DFT results

Ge(111), with one H on each top Ge atom, after adsorbing 1.6 H per nm², 1.25 nm² cell; RPBE//r2SCAN+rVV10 (remark: a rebuilt layer, which a real surface needn't reach; r2SCAN+rVV10 missed its lab check on level shifts); change in vacuum level on surface modification, aligned to the potential in the slab interior: 0.12 eV